compound & symmetry & theory & result \\
\hline
triclinic Ni$_{5}$Se$_{4}$O$_{12}$Br$_{2}$ & P$\bar{1}$ & r²SCAN+U & m$_{e}$* 6.70 m_e \\
rhombohedral GaZn$_{8}$Cu$_{6}$ & R$\bar{3}$ & r²SCAN & volume per atom 14.2 Å³ per atom \\
BaLa8Ir4 & C2/m & r²SCAN & C11 47.8 GPa; C12 24.5 GPa; C13 17.7 GPa; C22 69.2 GPa; C23 28.5 GPa; C33 45.5 GPa \\
monoclinic Au$_{2}$Ca$_{3}$Ba & C2/m & r²SCAN & volume per atom 33.9 Å³ per atom \\
monoclinic Zn$_{2}$Cu$_{2}$Ni$_{5}$ & C2/m & r²SCAN & shear modulus G 68.9 GPa; Young's modulus 183 GPa; Poisson ratio 0.33; theoretical density 9.13 g/cm^3; bulk modulus −V(∂P/∂V) 181 GPa; universal anisotropy index (5G_V/G$_{R}$ + K$_{V}$/K$_{R}$ − 6) 1.7 \\
tetragonal GaRhNiLaP & P4/nmm & r²SCAN & λ at the reflectance dip 440 nm; reflectivity at the dip 40 % \\
orthorhombic IrRhZr$_{2}$Ge$_{2}$ & Pmc2$_{1}$ & r²SCAN & volume per atom 16.7 Å³ per atom \\
Ca2Ni3PtP4 & P-4m2 & r²SCAN & plasma frequency 3.59 eV; square root of the mean-square Fermi velocity 3.73 ×10⁵ m/s; ρ$_{0λ}$ product 16.8 ×10⁻¹⁶ Ω m²; min. plasma freq. 3.08 eV; plasma frequency along the direction where it is highest 3.82 eV; ρ$_{0λ}$ along the best axis 14.5 ×10⁻¹⁶ Ω m² \\